Computed values

With B1WC, we obtain for In4P3Sb (P1) a computed widest gap near the Fermi level of 0.450 eV and a computed gap between filled and empty levels of 0.450 eV.
Calculations on GeSe$_{2}$ (I$\bar{4}$2d, no. 122) with DFT-HSE06 yield a computed widest gap near the Fermi level of 2.567 eV and a computed gap between filled and empty levels of 2.567 eV. In experiments on GeSe2 (amorphous), the optical gap is 2.2 eV (optical absorption).